Simulation summary

r²SCAN+U gives Rb₂NiAuO₄ in Cm a sizes of spin moments (with spin-orbit coupling, Ni) of 0.83 μB.